According to ωB97X-D3(BJ), gaseous W(OMe)3⁺ (singlet, cation of: trimethoxotungsten) has a stockholder (Hirshfeld) charge on W of 0.71 e and a Hirshfeld charge on each methoxy ligand of 0.10 e. At the ωB97X-D3(BJ) level, gaseous WCl3(NH2)⁻ (quartet, anion of: amidotrichlorotungsten) shows a stockholder (Hirshfeld) charge on W of 0.27 e, a lowest Cl Hirshfeld atomic charge of -0.39 e, a maximum Cl partial atomic charge (Hirshfeld) of -0.34 e, a Hirshfeld charge on the NH2 ligand of -0.16 e, a spin population (Hirshfeld) of the tungsten atom of 2.54 and a least positive Hirshfeld spin population of any chlorine atom of 0.10. At the ωB97X-D3(BJ) level, gaseous WS⁺ (quartet, cation of: tungsten monosulfide) shows a stockholder (Hirshfeld) charge on W of 0.87 e, a stockholder (Hirshfeld) charge on S of 0.13 e, a spin population (Hirshfeld) of the tungsten atom of 3.24 and a spin population (Hirshfeld) of the sulfur atom of -0.24. At the ωB97X-D3(BJ) level, gaseous WF5(OiPr) (name: pentafluoro(isopropoxo)tungsten) shows a stockholder (Hirshfeld) charge on W of 0.93 e, a lowest F Hirshfeld atomic charge of -0.20 e, a maximum F partial atomic charge (Hirshfeld) of -0.19 e and an OiPr Hirshfeld charge of 0.06 e. At the ωB97X-D3(BJ) level, gaseous WCl5(OEt)⁺ (doublet, cation of: pentachloro(ethoxo)tungsten) (remark: the ion is at best metastable) shows a stockholder (Hirshfeld) charge on W of 0.64 e, a lowest Cl Hirshfeld atomic charge of -0.04 e, a maximum Cl partial atomic charge (Hirshfeld) of 0.06 e, a Hirshfeld group charge q(OEt) of 0.18 e, a spin population (Hirshfeld) of the tungsten atom of 0.01 and a least positive Hirshfeld spin population of any chlorine atom of 0.00. According to ωB97X-D3(BJ), gaseous WFCl2⁻ (quintet, anion of: dichlorofluorotungsten) (remark: a ground state's spin is unsure) has a stockholder (Hirshfeld) charge on W of 0.13 e, a stockholder (Hirshfeld) charge on F of -0.35 e, a lowest Cl Hirshfeld atomic charge of -0.41 e, a maximum Cl partial atomic charge (Hirshfeld) of -0.37 e, a spin population (Hirshfeld) of the tungsten atom of 3.57 and a spin population (Hirshfeld) of the fluorine atom of 0.13. At the ωB97X-D3(BJ) level, gaseous WS2⁺ (doublet, cation of: tungsten disulfide) shows a stockholder (Hirshfeld) charge on W of 0.83 e, a Hirshfeld charge on each S atom of 0.09 e, a spin population (Hirshfeld) of the tungsten atom of 1.18 and a per-atom S Hirshfeld spin population of -0.09. According to ωB97X-D3(BJ), gaseous W(CO)5(NCMe)⁻ (doublet, in loosely held pieces, anion of: (acetonitrile)pentacarbonyltungsten) has a stockholder (Hirshfeld) charge on W of -0.05 e and a spin population (Hirshfeld) of the tungsten atom of 0.35. At the ωB97X-D3(BJ) level, gaseous WHCl⁺ (quartet, cation of: chlorohydridotungsten) shows a stockholder (Hirshfeld) charge on W of 0.92 e, a stockholder (Hirshfeld) charge on H of -0.03 e, a stockholder (Hirshfeld) charge on Cl of 0.11 e, a spin population (Hirshfeld) of the tungsten atom of 2.91, a spin population (Hirshfeld) of the hydrogen atom of 0.02 and a spin population (Hirshfeld) of the chlorine atom of 0.07. At the ωB97X-D3(BJ) level, gaseous WCl2Br3⁻ (triplet, anion of: tribromodichlorotungsten) shows a stockholder (Hirshfeld) charge on W of 0.30 e, a Hirshfeld charge on each Cl atom of -0.20 e, a lowest Br Hirshfeld atomic charge of -0.35 e, a maximum Br partial atomic charge (Hirshfeld) of -0.19 e, a spin population (Hirshfeld) of the tungsten atom of 1.58 and a per-atom Cl Hirshfeld spin population of 0.06. At the ωB97X-D3(BJ) level, gaseous WCl4(OH)⁻ (triplet, anion of: tetrachloro(hydroxo)tungsten) shows a stockholder (Hirshfeld) charge on W of 0.39 e, a lowest Cl Hirshfeld atomic charge of -0.37 e, a maximum Cl partial atomic charge (Hirshfeld) of -0.24 e, a Hirshfeld charge of the hydroxo ligand of -0.18 e, a spin population (Hirshfeld) of the tungsten atom of 1.59 and a least positive Hirshfeld spin population of any chlorine atom of 0.07. At the ωB97X-D3(BJ) level, gaseous W(CO)4(N2)⁺ (doublet, cation of: tetracarbonyl(dinitrogen)tungsten) shows a stockholder (Hirshfeld) charge on W of 0.37 e, a lowest carbonyl ligand Hirshfeld charge q(CO) of 0.09 e, a highest q_Hirshfeld among the carbonyl ligands of 0.12 e, a Hirshfeld charge on the dinitrogen ligand of 0.20 e, a spin population (Hirshfeld) of the tungsten atom of 0.68 and a lowest Hirshfeld spin population among the carbonyl ligands of 0.02. According to ωB97X-D3(BJ), gaseous W(CO)4(OH2)⁺ (doublet, cation of: aquatetracarbonyltungsten) has a stockholder (Hirshfeld) charge on W of 0.34 e, a lowest carbonyl ligand Hirshfeld charge q(CO) of 0.06 e, a highest q_Hirshfeld among the carbonyl ligands of 0.09 e, a Hirshfeld charge on the aqua ligand of 0.36 e, a spin population (Hirshfeld) of the tungsten atom of 0.64 and a lowest Hirshfeld spin population among the carbonyl ligands of 0.01. According to ωB97X-D3(BJ), gaseous W(vinyl)Cl5⁻ (doublet, anion of: pentachloro(vinyl)tungsten) has a stockholder (Hirshfeld) charge on W of 0.46 e, a vinyl ligand charge (Hirshfeld) of -0.29 e, a lowest Cl Hirshfeld atomic charge of -0.31 e, a maximum Cl partial atomic charge (Hirshfeld) of -0.17 e, a spin population (Hirshfeld) of the tungsten atom of 0.78 and a Hirshfeld spin density on the vinyl ligand of 0.04. At the ωB97X-D3(BJ) level, gaseous WS⁻ (quartet, anion of: tungsten monosulfide) (remark: a ground state's spin is unsure) shows a stockholder (Hirshfeld) charge on W of -0.47 e, a stockholder (Hirshfeld) charge on S of -0.53 e, a spin population (Hirshfeld) of the tungsten atom of 2.97 and a spin population (Hirshfeld) of the sulfur atom of 0.03. According to ωB97X-D3(BJ), gaseous W(O)Me (name: methyloxotungsten) has a stockholder (Hirshfeld) charge on W of 0.50 e, a stockholder (Hirshfeld) charge on O of -0.35 e, a charge on the methyl ligand from Hirshfeld population analysis of -0.15 e, a spin population (Hirshfeld) of the tungsten atom of 2.90, a spin population (Hirshfeld) of the oxygen atom of 0.01 and a spin population on the CH₃ ligand from Hirshfeld analysis of 0.09. According to ωB97X-D3(BJ), gaseous WMe (name: methyltungsten) has a stockholder (Hirshfeld) charge on W of 0.18 e, a charge on the methyl ligand from Hirshfeld population analysis of -0.19 e, a spin population (Hirshfeld) of the tungsten atom of 4.86 and a spin population on the CH₃ ligand from Hirshfeld analysis of 0.14. At the ωB97X-D3(BJ) level, gaseous WCp2 (name: bis(cyclopentadienyl)tungsten) shows a stockholder (Hirshfeld) charge on W of 0.20 e, a Hirshfeld partial charge on each cyclopentadienyl group of -0.10 e, a spin population (Hirshfeld) of the tungsten atom of 1.59 and a Hirshfeld spin population on each cyclopentadienyl ligand of 0.21. According to ωB97X-D3(BJ), gaseous WH2Cl4 (name: tetrachlorodihydridotungsten) has a stockholder (Hirshfeld) charge on W of 0.48 e, a Hirshfeld charge on each H atom of -0.03 e, a lowest Cl Hirshfeld atomic charge of -0.14 e and a maximum Cl partial atomic charge (Hirshfeld) of -0.07 e. According to ωB97X-D3(BJ), gaseous WH3⁺ (quintet, rearranged, cation of: tungsten trihydride) (remark: a ground state's spin is unsure) has a stockholder (Hirshfeld) charge on W of 0.82 e, a lowest H Hirshfeld atomic charge of -0.04 e, a maximum H partial atomic charge (Hirshfeld) of 0.12 e, a spin population (Hirshfeld) of the tungsten atom of 3.84, a least positive Hirshfeld spin population of any hydrogen atom of 0.03 and a maximum Hirshfeld spin population on a single H atom of 0.07. At the ωB97X-D3(BJ) level, gaseous W(CO)4(NCMe) (name: (acetonitrile)tetracarbonyltungsten) shows a stockholder (Hirshfeld) charge on W of 0.15 e, a lowest carbonyl ligand Hirshfeld charge q(CO) of -0.15 e, a highest q_Hirshfeld among the carbonyl ligands of -0.05 e and a Hirshfeld charge on the acetonitrile ligand of 0.24 e. At the ωB97X-D3(BJ) level, gaseous WHF3 (name: trifluorohydridotungsten) shows a stockholder (Hirshfeld) charge on W of 0.72 e, a stockholder (Hirshfeld) charge on H of -0.07 e, a Hirshfeld charge on each F atom of -0.21 e, a spin population (Hirshfeld) of the tungsten atom of 1.69, a spin population (Hirshfeld) of the hydrogen atom of 0.03 and a per-atom F Hirshfeld spin population of 0.09. At the ωB97X-D3(BJ) level, gaseous WFCl⁺ (quartet, cation of: chlorofluorotungsten) shows a stockholder (Hirshfeld) charge on W of 0.98 e, a stockholder (Hirshfeld) charge on F of -0.09 e, a stockholder (Hirshfeld) charge on Cl of 0.11 e, a spin population (Hirshfeld) of the tungsten atom of 2.96, a spin population (Hirshfeld) of the fluorine atom of 0.03 and a spin population (Hirshfeld) of the chlorine atom of 0.01. At the ωB97X-D3(BJ) level, gaseous W(O)Me⁻ (triplet, anion of: methyloxotungsten) shows a stockholder (Hirshfeld) charge on W of -0.19 e, a stockholder (Hirshfeld) charge on O of -0.46 e, a charge on the methyl ligand from Hirshfeld population analysis of -0.35 e, a spin population (Hirshfeld) of the tungsten atom of 1.99, a spin population (Hirshfeld) of the oxygen atom of -0.03 and a spin population on the CH₃ ligand from Hirshfeld analysis of 0.04.